Calculated properties

| Crystal | Space group | Case | lab value | Functional | Remark | Result |
|---|---|---|---|---|---|---|
| amorphous oxide with a metal composition of In:Ga:Zn = 2:1:2 | - | In atom (neighbours O at 2.04, 2.04, 2.13, 2.15 and 2.59 Å; nearest metal In at 3.12 Å; 3.61 Å from the defect) at an O vacancy holding one H (charge 0; as H on metal; the missing O was bonded to 2 In and 1 Zn; nearest metals Zn at 1.8 Å, In at 2.1 Å, In at 2.4 Å, Zn at 2.9 Å and Ga at 3.6 Å) | - | r2SCAN meta-GGA | not checked against measurements; a learned potential made the glass; this method's Ga and In couplings were 30 to 70% too small in two measured radicals; the isotropic part lacks core polarization; this form is never the stable one in HSE06 | isotropic hyperfine interaction with the indium-115 nucleus -25.7 MHz; ¹¹⁵In HFCC (smallest-magnitude principal component) -24.0 MHz; middle eigenvalue of the In-115 hyperfine matrix (ordered by magnitude) -26.4 MHz; principal ¹¹⁵In hyperfine coupling constant of greatest magnitude -26.8 MHz |
| Si-O bond breaking by acid hydrolysis (H3O⁺, aqueous) in the Si(OH)3-OSi(OH)3 cluster model of SiO2 | - | 2 additional explicit water molecules, 1 M etchant, associative mechanism | - | LC-ωPBE-D3(BJ)/SMD//B3LYP-D4 | this method missed its lab check; the change with temperature is unreliable; probably too high, as the hydronium must stay beside the bond | log10 of the reaction rate per bond in 1/s from the Eyring equation at 80 °C with 1 M etchant -1.5; log10 of the reaction rate per bond in 1/s from the Eyring equation at 160 °C with 1 M etchant -0.5 |
| CaHfO3 in its perovskite form | - | (111) layer biaxially strained by 0%, P21/c space group | - | DFT (PBEsol) | not checked against measurements | E(strained) − E(stress-free) 11.0 meV per formula unit; average in-plane normal stress (positive in tension) 1.6 GPa |
| electron-impact ion-pair formation from gas-phase Rh(PH3) giving PH3⁺ + Rh⁻ | - | - | - | ωB97M-V//ωB97X-D3(BJ) | not checked against measurements; an atom's spin-orbit lowering may be too small | thermochemical threshold at 0 K 10.75 eV |
| amorphous Si3N4 with 4.3 NH2 and 4.3 NH per nm² | - | tetrakis(dimethylamido)hafnium adsorbed on a full inhibitor layer of methanesulfonic acid (bound by MeSO3H + NH2* → CH3SO3* + NH3; 3.4 per nm²), 1.16 nm² cell | - | transition-state theory on optB88-vdW//r2SCAN+rVV10 | not checked against measurements; one patch of a glass that a learned potential made; the slab has a lower form; with estimated vibrations | decadic logarithm of the molecular desorption rate constant in s⁻¹ at 150 °C 12.1 |
| SiO2/Si(110) | - | Si atom (bonded to 3 O at 1.61 to 1.64 Å and 1 Si at 2.43 Å; 1.3 Å from the defect's centre; 0.6 Å into the amorphous SiO2 from the interface) at an O vacancy (charge 0; 0.2 Å into the amorphous SiO2 from the interface) in a stack | - | r2SCAN ΔSCF on HSE06 geometries | atoms' shifts narrowly missed their lab check; one small model of the interface; the frozen core made Si's shifts 12% too large in test molecules | Si 2p chemical shift relative to the same atom in the absence of the defect -0.71 eV |
| tetragonal molybdenum disilicide | I4/mmm, #139 | vacancy-mediated nickel diffusion, Si sublattice, paired with V_Si, rich limits at the elemental references or the onset of spontaneous vacancy formation, other compounds not considered | - | PBEsol on r2SCAN geometries | the same calculation in r2SCAN missed its lab check; may not be converged with the cell's size; diffusion in real samples may be far faster | activation energy of diffusion with equilibrium vacancies, Mo-rich 2.53 eV; activation energy of diffusion with equilibrium vacancies, Si-rich 3.44 eV |
| an N dangling bond (backed by three Ga) near the interface of Al2SiO5 on GaN(0001) | - | 1.1 Å into the GaN from interface 2, the N face, (000-1), of GaN against Al2SiO5, total charge 0, reaction: among the atoms of N• + H2, a step that breaks N-H and forms N-H | - | r2SCAN meta-GGA | one path at one site in one model; a more direct path may be much lower; not checked against measurements | forward activation energy 0.62 eV; activation energy for the reverse reaction, E_a,r 0.62 eV |
| pristine W(110) | - | reaction Zr(NMe2)4 → C8H23N4Zr* + H* (by C-H scission; Zr(NMe2)4 = tetrakis(dimethylamido)zirconium) at a full inhibitor layer of butanethiol (bound by BuSH → C4H9* + S* + ½ H2; 2.7 per nm²), 1.48 nm² surface unit cell | - | r2SCAN+rVV10 | - | reacting C-H distance at the transition state 1.50 angstrom; reacting H-W distance at the transition state 1.98 angstrom; reacting C-W distance at the transition state 3.08 angstrom |
| 4H-silicon carbide | - | oxygen dopant on a carbon site next to an oxygen dopant on a carbon site, 4H polytype, charge +1, spin 1/2, on the hexagonal site of C and the hexagonal site of C, about C1 symmetry, nucleus: O with 2 Si at 1.68 to 1.71 Å, part of the defect, 2.32 Å from the atom with the most spin | - | r2SCAN on HSE06 geometries | this charge is never the stable one | integrated spin magnetization in the atom's Voronoi volume 0.079 electrons |
| zinc-blende InP | F-43m | Ti on In's site, in its lowest form at each charge | InP (F-43m): defect level below the conduction band 0.63 eV (for Ti, donor, Ti4+/Ti3+, DLTS) | r2SCAN meta-GGA | - | (+/0) level relative to the valence band maximum 0.66 eV; dε(+1/0)/dP, referenced to the VBM 0 meV/GPa; pressure coefficient of the (+1/0) transition level relative to the conduction band, as depth below the CBM 85 meV/GPa |
| second activated complex formed when an aqueous NH2O⁻ ion cleaves the silicon–oxygen bond of the SiO2 model compound Si(OH)3-OSiH3 | - | 3 further explicit waters, etchant at 1 mol/L, associative path; at this point: Si-O breaks | - | ωB97M-V/SMD//B3LYP-D4 | - | Si(central)–O(leaving) Wiberg index 0.22; IAO charge on the central Si atom 1.88 e; IAO charge on the leaving O -1.06 e |
| θ-TaN(0001), with a full layer of NH in the places of the next N | - | surface N atom (bonded to 3 Ta, and to Hf of the adsorbate; level with the adsorbate-free surface's top heavy atom) beside the adsorbed product of the step N-H* + HfCl4 → N-HfCl3* + HCl, adsorbed at an areal density of 1.12/nm² | - | r2SCAN ΔSCF on r2SCAN+rVV10 geometries | its lab check passed, but had no case like this; an idealized termination; the slab is probably too thin, so it may be 0.4 eV off; the product may have lower forms | N 1s binding energy (referenced to the Fermi level, calibrated to one measured line) 395.65 eV; XPS chemical shift of N 1s from the substrate component -2.25 eV; initial-state component of the N 1s binding energy shift with respect to the substrate line -1.95 eV; final-state component of the N 1s CLS (referenced to the substrate line) -0.30 eV |
| SiH3(NiPr2) on the (101) face of low-cristobalite SiO2 bearing 4.9 single silanol groups per nm² | - | non-dissociative adsorption, θ = 0.61 nm⁻² | - | r2SCAN+rVV10 | this method missed its lab check | electronic adsorption energy ΔE_ads, exothermic negative -0.80 eV |
| Br adsorbed on free-standing single-layer 2H-WSe2 | - | - | - | HSE06 hybrid DFT | not checked against measurements | binding energy of the free neutral atom to the sheet (positive if bound) 0.51 eV |
| the gas-phase dissociation TeOF3⁻ → TeF3 + O⁻ | - | - | - | ωB97M-V//ωB97X-D3(BJ) | not checked against measurements | ΔE of dissociation at 0 K 6.11 eV |